DFT results

Calculations on a single copper impurity atom in TiW (Fd-3m, cubic) with r2SCAN (remark: it replaces Ti; with a chemical potential of 0.0 eV for the replaced atom) yield a ΔH_sol (elemental solute reference) of 0.38 eV.